Computed values

Task: estimate the HSE06 hybrid DFT result for O-deficient orthorhombic Pca2_1 HfO2 with uncompensated vacancies on 6.25% of the O sites (variable-cell relaxation to zero stress, Hf32O60 supercell) (remark: not checked against measurements).
Answer: ε_r^S (static, mean) 21.4, mean optical dielectric constant 5.33, static dielectric constant for E ∥ a (long axis), clamped cell 19.7, b-axis static k value at fixed strain 23.0 and static dielectric constant parallel to the polarization axis c at constant strain 21.6

Q: What does DFT-LDA give for monoclinic (P21/c) HfO2 with Zr on 75% of the cation sites, with the dopants filling adjacent cation planes in turn, normal to the polar phase's a axis (stress-free, Zr24Hf8O64 cell)?
A: The ε_r^S (static, mean) is 19.0, the smallest principal static relative permittivity, strain-clamped is 15.5, the middle principal static relative permittivity at fixed strain is 19.7 and the highest principal component of the static clamped-strain permittivity is 21.8.

Task: estimate the HSE06 hybrid DFT result for polar orthorhombic HfO2 (space group Pca2_1) with 3.12% of the cations replaced by Al and 3.12% by V (zero stress, one Hf30AlVO64 special quasirandom structure (SQS)).
Answer: ε_r^S (static, mean) 24.2, static dielectric constant for E ∥ a (long axis), clamped cell 20.5, b-axis static k value at fixed strain 26.5 and static dielectric constant parallel to the polarization axis c at constant strain 25.7

Q: What does DFT (PBEsol) give for Be-doped anatase TiO2 with 1 Be substituting for Ti and 1 oxygen vacancy per 16 formula units (lowest-energy configuration in the search, zero-stress geometry, symmetry P1, a ≤ b along the parent anatase axes, single-domain crystal at constant strain, 0 K) (remark: the same calculation in r2SCAN+rVV10 missed its lab check; the cell is polar, so this may be a frozen ferroelectric's response)?
A: The mean zero-frequency dielectric permittivity ε(0) is 41.7, the static dielectric constant along a is 48.0, the static permittivity in the b direction is 52.5 and the static k value in the c direction is 24.7.

Task: estimate the r2SCAN meta-GGA result for tetragonal (P42/nmc) Hf0.5Zr0.5O2 doped with 6.25 at.% Ce (cation basis) (coherent with the (111) plane of the polar phase at 0% biaxial strain, in its own most stable orientation, one SQS supercell (Hf15Zr15Ce2O64)) (remark: the same calculation in r2SCAN+rVV10 missed its lab check; functionals disagree widely).
Answer: ε_r^S (static, mean) 79.5, static permittivity normal to the film at fixed strain, with its fourfold axis at about 55° to the film's normal 88.5, smallest principal static relative permittivity, strain-clamped 19.0, middle principal static relative permittivity at fixed strain 93.2 and highest principal component of the static clamped-strain permittivity 126.5

Task: estimate the r2SCAN+rVV10 result for the monoclinic P21/c phase of Hf0.5Zr0.5O2 with 3.12 cat.% Si and an uncompensated O-vacancy site fraction of 3.12% (zero stress, one Zr16Hf15SiO62 special quasirandom structure (SQS)) (remark: not checked against measurements).
Answer: ε_r^S (static, mean) 19.5, mean optical dielectric constant 5.18, smallest principal static relative permittivity, strain-clamped 14.9, middle principal static relative permittivity at fixed strain 20.5 and highest principal component of the static clamped-strain permittivity 23.2

Q: What does r2SCAN+rVV10 give for monoclinic (P21/c) ZrO2 with Gd on 6.25% of the cation sites and compensating vacancies on 1.56% of the O sites (clamped to the polar phase's (111) plane at +2% biaxial strain, in its own lowest orientation, one quasi-random Zr30Gd2O63 cell) (remark: not checked against measurements)?
A: The ε_r^S (static, mean) is 21.0, the clamped out-of-plane static dielectric constant, long axis tilted ~55° and 2-fold axis ~55° from the film normal, the normal lying within the obtuse angle is 21.5, the mean optical dielectric constant is 4.95, the smallest principal static relative permittivity, strain-clamped is 18.3, the middle principal static relative permittivity at fixed strain is 22.1 and the highest principal component of the static clamped-strain permittivity is 22.6.

Q: What does r2SCAN+rVV10 give for P21/c Hf0.5Zr0.5O2 with 12.5% of the cations replaced by Ga and 12.5% by Nb (zero stress, one Hf12Zr12Ga4Nb4O64 special quasirandom structure (SQS))?
A: The ε_r^S (static, mean) is 20.5, the smallest principal static relative permittivity, strain-clamped is 16.9, the middle principal static relative permittivity at fixed strain is 21.2 and the highest principal component of the static clamped-strain permittivity is 23.2.

Task: estimate the DFT-LDA result for Al–Ce co-doped polar o-phase HfO2 (Pca2_1) with Al on 12.5% and Ce on 6.25% of cation sites, compensated by vacancies on 3.12% of O sites (zero stress, one Hf26Al4Ce2O62 special quasirandom structure (SQS)).
Answer: ε_r^S (static, mean) 24.5, static dielectric constant for E ∥ a (long axis), clamped cell 20.5, b-axis static k value at fixed strain 23.7 and static dielectric constant parallel to the polarization axis c at constant strain 29.3

Q: What does DFT-LDA give for polar orthorhombic (Pca21) Hf0.5Zr0.5O2 ((101) layer biaxially strained by -2%, one Hf16Zr16O64 quasirandom cell, no configurational averaging) (remark: not checked against measurements)?
A: The ε_r^S (static, mean) is 21.7, the ε_zz^S (static, z along the film normal) is 22.1, the mean optical dielectric constant is 5.35, the static dielectric constant for E ∥ a (long axis), clamped cell is 19.6, the b-axis static k value at fixed strain is 22.8 and the static dielectric constant parallel to the polarization axis c at constant strain is 22.8.

Task: estimate the DFT (PBEsol) result for nitrogen-doped Hf0.5Zr0.5O2, monoclinic P21/c polymorph, 3.12% anion-site substitution, 1.56% of O sites vacant as compensation (coherent with the (001) plane of the polar phase at +2% biaxial strain, in its own most stable orientation, one SQS supercell (Hf16Zr16O61N2)) (remark: not checked against measurements).
Answer: ε_r^S (static, mean) 19.3, clamped static ε_⊥ with the long axis and the twofold axis in-plane 21.5, mean optical dielectric constant 5.20, smallest principal static relative permittivity, strain-clamped 16.7, middle principal static relative permittivity at fixed strain 19.8 and highest principal component of the static clamped-strain permittivity 21.5

Q: What does DFT-LDA give for the P21/c monoclinic phase of HfO2 with Y dopants at 6.25% of cation sites and charge-neutralizing O vacancies at 1.56% of sites (coherent with the (001) plane of the polar phase at 0% biaxial strain, in its own most stable orientation, one SQS supercell (Hf30Y2O63)) (remark: not checked against measurements)?
A: The ε_r^S (static, mean) is 17.2, the static κ normal to the film at fixed strain, long axis out-of-plane, 2-fold axis in-plane is 14.6, the mean optical dielectric constant is 4.94, the smallest principal static relative permittivity, strain-clamped is 14.3, the middle principal static relative permittivity at fixed strain is 18.3 and the highest principal component of the static clamped-strain permittivity is 19.1.

Q: What does r2SCAN+rVV10 with PBEsol's Born charges and ε∞ give for rutile TiO2 with 1 Ti replaced by Sn in a supercell of 8 formula units (single-domain C2/m phase at 0 K, (110) thin film with -2% in-plane biaxial strain, axes as in undistorted rutile, a ≤ b, strain held fixed) (remark: this method missed its lab check; undoped rutile TiO2 comes out much too soft)?
A: The mean zero-frequency dielectric permittivity ε(0) is 72.6, the static out-of-plane permittivity is 89.0, the static dielectric constant along a is 74.5, the static permittivity in the b direction is 74.5 and the static k value in the c direction is 68.9.

Task: estimate the DFT (PBEsol) result for polar orthorhombic Hf0.5Zr0.5O2 with Ti substituting for 6.25% of the cations ((111) layer biaxially strained by -3%, one Hf15Zr15Ti2O64 quasirandom cell, no configurational averaging) (remark: not checked against measurements).
Answer: ε_r^S (static, mean) 24.2, ε_zz^S (static, z along the film normal) 26.6, mean optical dielectric constant 5.49, static dielectric constant for E ∥ a (long axis), clamped cell 21.1, b-axis static k value at fixed strain 25.9 and static dielectric constant parallel to the polarization axis c at constant strain 25.6

Q: What does DFT-LDA give for a rutile TiO2 supercell (8 formula units) containing 1 oxygen vacancy and 2 La substituting for Ti (SnO2-clamped (110) epitaxial film, most stable arrangement identified, space group P1, ideal rutile axis convention with a ≤ b, fixed-strain monodomain values at 0 K) (remark: the same calculation in r2SCAN+rVV10 missed its lab check; the rutile cell is probably only metastable; the rutile cell is partly reconstructed; functionals disagree on how polar it is; for one orientation of the dopants; undoped rutile TiO2 comes out much too soft)?
A: The mean zero-frequency dielectric permittivity ε(0) is 27.1, the static out-of-plane permittivity is 15.9, the static dielectric constant along a is 19.7, the static permittivity in the b direction is 19.9 and the static k value in the c direction is 41.6.

Task: estimate the DFT (PBEsol) result for tetragonal (P42/nmc) HfO2 with Sr on 3.12% of the cation sites and compensating vacancies on 1.56% of the O sites (clamped to the polar phase's (001) plane at -2% biaxial strain, in its own lowest orientation, one quasi-random Hf31SrO63 cell) (remark: the same calculation in r2SCAN+rVV10 missed its lab check; the tetragonal cell is distorted, and is tetragonal only on average; linear only in small fields).
Answer: ε_r^S (static, mean) 32.4, ε_⊥ at constant strain (4-fold axis in-plane) 41.0, smallest principal static relative permittivity, strain-clamped 25.1, middle principal static relative permittivity at fixed strain 29.0 and highest principal component of the static clamped-strain permittivity 43.1

Task: estimate the DFT-LDA result for the perovskite phase of SrHfO3 (film orientation: (001), biaxial strain: -3%, space group: I4/mcm, axes: pseudocubic with a ≤ b, single domain, fixed strain, 0 K) (remark: not checked against measurements; its symmetry isn't settled).
Answer: mean zero-frequency dielectric permittivity ε(0) 26.3, static out-of-plane permittivity 28.6, static dielectric constant along a 25.2, static permittivity in the b direction 25.2 and static k value in the c direction 28.6

Q: What does DFT (PBEsol) give for Ti-doped monoclinic ZrO2 (P21/c) with 6.25% of cation sites substituted (coherent with the (111) plane of the polar phase at 0% biaxial strain, in its own most stable orientation, one SQS supercell (Zr30Ti2O64)) (remark: not checked against measurements; the monoclinic phase is strongly distorted)?
A: The ε_r^S (static, mean) is 27.4, the static out-of-plane κ at fixed strain, long axis ≈55° and twofold axis ≈55° from the film normal, normal within its acute angle is 23.8, the mean optical dielectric constant is 5.39, the smallest principal static relative permittivity, strain-clamped is 18.7, the middle principal static relative permittivity at fixed strain is 26.6 and the highest principal component of the static clamped-strain permittivity is 37.1.

Task: estimate the DFT (PBEsol) result for (Y, Ta) co-doped CaTiO3 perovskite (1 Y and 1 Ta on Ti sites per 8 f.u.) (most stable configuration found, fully relaxed, P1 symmetry, pseudocubic a ≤ b ≤ c, clamped single-domain values at 0 K) (remark: the same calculation in r2SCAN+rVV10 missed its lab check; the cell is polar, so this may be a frozen ferroelectric's response; r2SCAN+rVV10 overestimates undoped CaTiO3's permittivity).
Answer: mean zero-frequency dielectric permittivity ε(0) 130, static dielectric constant along a 183, static permittivity in the b direction 116 and static k value in the c direction 90.6

Task: estimate the r2SCAN+rVV10 result for cation–anion codoped Pca2₁ Hf0.5Zr0.5O2 (V on 6.25% of cation sites, N on 3.12% of anion sites) (zero stress, one Hf15Zr15V2O62N2 special quasirandom structure (SQS)).
Answer: ε_r^S (static, mean) 24.8, static dielectric constant for E ∥ a (long axis), clamped cell 21.3, b-axis static k value at fixed strain 26.2 and static dielectric constant parallel to the polarization axis c at constant strain 26.8

Task: estimate the DFT-LDA result for charge-compensated Zn-doped tetragonal ZrO2 (P42/nmc) with Zn on 3.12% of cation sites and vacancies on 1.56% of O sites (coherent with the (111) plane of the polar phase at 0% biaxial strain, in its own most stable orientation, one SQS supercell (Zr31ZnO63)) (remark: the same calculation in r2SCAN+rVV10 missed its lab check).
Answer: ε_r^S (static, mean) 40.2, static permittivity normal to the film at fixed strain, with its fourfold axis at about 55° to the film's normal 38.6, smallest principal static relative permittivity, strain-clamped 20.8, middle principal static relative permittivity at fixed strain 49.8 and highest principal component of the static clamped-strain permittivity 50.0

Q: What does r2SCAN+rVV10 with PBEsol's Born charges and ε∞ give for rutile TiO2 ((001) film strained 25% of the way to the lattice of SnO2, space group I212121, the ideal rutile cell's axes a ≤ b, single domain at 0 K and fixed strain) (remark: this method missed its lab check; its symmetry isn't settled; undoped rutile TiO2 comes out much too soft)?
A: The mean zero-frequency dielectric permittivity ε(0) is 304, the static out-of-plane permittivity is 429, the static dielectric constant along a is 242, the static permittivity in the b direction is 242 and the static k value in the c direction is 429.

Q: What does r2SCAN+rVV10 with PBEsol's Born charges and ε∞ give for scandium- and molybdenum-doped TiO2 anatase (2 Sc and 1 Mo in place of titanium in 16 formula units) (stress-free P-4m2 cell, most stable atomic arrangement found, axes from the ideal anatase lattice (a ≤ b), evaluated for a single domain at 0 K with strain clamped) (remark: this method missed its lab check; functionals disagree over twofold along one direction; the soft mode is very sensitive to the pseudopotentials)?
A: The mean zero-frequency dielectric permittivity ε(0) is 76.8, the static dielectric constant along a is 103, the static permittivity in the b direction is 103 and the static k value in the c direction is 24.3.

Task: estimate the DFT (PBEsol) result for Zn-doped anatase TiO2 with 1 Zn substituting for Ti and 1 oxygen vacancy per 16 formula units (lowest arrangement found, stress-free, space group Pm, the ideal anatase cell's axes a ≤ b, single domain at 0 K and fixed strain) (remark: the same calculation in r2SCAN+rVV10 missed its lab check; the cell is polar, so this may be a frozen ferroelectric's response).
Answer: mean zero-frequency dielectric permittivity ε(0) 49.0, static dielectric constant along a 55.7, static permittivity in the b direction 65.6 and static k value in the c direction 25.8

Task: estimate the DFT (PBEsol) result for germanium-doped tetragonal Hf0.5Zr0.5O2 (P42/nmc) with 6.25% of cation sites taken by Ge and 3.12% of O sites empty without charge compensation (zero stress, one Hf15Zr15Ge2O62 special quasirandom structure (SQS)) (remark: the same calculation in r2SCAN+rVV10 missed its lab check; the cell is held, and may deform if free).
Answer: ε_r^S (static, mean) 40.5, smallest principal static relative permittivity, strain-clamped 20.9, middle principal static relative permittivity at fixed strain 46.9 and highest principal component of the static clamped-strain permittivity 53.7

Task: estimate the r2SCAN+rVV10 with PBEsol's Born charges and ε∞ result for anatase TiO2 with 2 In for Ti and 2 Sb for Ti in 8 formula units (lowest arrangement found, stress-free, space group P2221, the ideal anatase cell's axes a ≤ b, single domain at 0 K and fixed strain) (remark: this method missed its lab check).
Answer: mean zero-frequency dielectric permittivity ε(0) 19.3, static dielectric constant along a 20.2, static permittivity in the b direction 20.2 and static k value in the c direction 17.3

Task: estimate the r2SCAN+rVV10 result for charge-compensated Ga-doped tetragonal ZrO2 (P42/nmc) with Ga on 12.5% of cation sites and vacancies on 3.12% of O sites (coherent with the (001) plane of the polar phase at 0% biaxial strain, in its own most stable orientation, one SQS supercell (Zr28Ga4O62)) (remark: this method missed its lab check; the tetragonal cell is distorted, and is tetragonal only on average).
Answer: ε_r^S (static, mean) 30.8, ε_⊥ at constant strain (4-fold axis in-plane) 34.3, smallest principal static relative permittivity, strain-clamped 23.0, middle principal static relative permittivity at fixed strain 33.5 and highest principal component of the static clamped-strain permittivity 35.8

Task: estimate the DFT (PBEsol) result for O-deficient orthorhombic Pca2_1 HfO2 with uncompensated vacancies on 1.56% of the O sites ((111) film under +2% biaxial epitaxial strain, Hf32O63 cell) (remark: not checked against measurements).
Answer: ε_r^S (static, mean) 24.7, ε_zz^S (static, z along the film normal) 23.0, mean optical dielectric constant 5.32, static dielectric constant for E ∥ a (long axis), clamped cell 21.4, b-axis static k value at fixed strain 27.4 and static dielectric constant parallel to the polarization axis c at constant strain 25.3

Task: estimate the DFT (PBEsol) result for perovskite SrTiO3 with 2 La for Sr and 1 Sr vacancy in 4 formula units (lowest arrangement found, stress-free, space group Amm2, pseudocubic axes a ≤ b ≤ c, single domain at 0 K and fixed strain) (remark: the same calculation in r2SCAN+rVV10 missed its lab check; a very soft mode makes the permittivity uncertain along one axis; the cell is polar, so this may be a frozen ferroelectric's response; omits the quantum motion that keeps real SrTiO3 non-polar).
Answer: mean zero-frequency dielectric permittivity ε(0) 205, static dielectric constant along a 358, static permittivity in the b direction 110 and static k value in the c direction 147

Q: What does r2SCAN+rVV10 give for polar orthorhombic (Pca21) ZrO2 with Sn on 3.12% of the cation sites and uncompensated vacancies on 1.56% of the O sites (stress-free, one quasi-random Zr31SnO63 cell) (remark: not checked against measurements)?
A: The ε_r^S (static, mean) is 25.6, the mean optical dielectric constant is 5.15, the static dielectric constant for E ∥ a (long axis), clamped cell is 21.8, the b-axis static k value at fixed strain is 26.9 and the static dielectric constant parallel to the polarization axis c at constant strain is 28.0.

Task: estimate the DFT (PBEsol) result for perovskite SrTiO3 with 1 V_Ti + 2 V_O per 4 f.u. (most stable configuration found, fully relaxed, P1 symmetry, pseudocubic a ≤ b ≤ c, clamped single-domain values at 0 K) (remark: the same calculation in r2SCAN+rVV10 missed its lab check; functionals disagree on whether it's polar; the cell is polar, so this may be a frozen ferroelectric's response; omits the quantum motion that keeps real SrTiO3 non-polar).
Answer: mean zero-frequency dielectric permittivity ε(0) 45.3, static dielectric constant along a 36.1, static permittivity in the b direction 23.1 and static k value in the c direction 76.6

Q: What does r2SCAN meta-GGA give for tin-doped tetragonal HfO2 (P42/nmc) with 3.12% of cation sites taken by Sn and 3.12% of O sites empty without charge compensation (zero stress, one Hf31SnO62 special quasirandom structure (SQS)) (remark: the same calculation in r2SCAN+rVV10 missed its lab check; the tetragonal cell is distorted, and is tetragonal only on average; the cell is held, and may deform if free; linear only in small fields; functionals disagree widely)?
A: The ε_r^S (static, mean) is 29.5, the smallest principal static relative permittivity, strain-clamped is 18.8, the middle principal static relative permittivity at fixed strain is 33.0 and the highest principal component of the static clamped-strain permittivity is 36.7.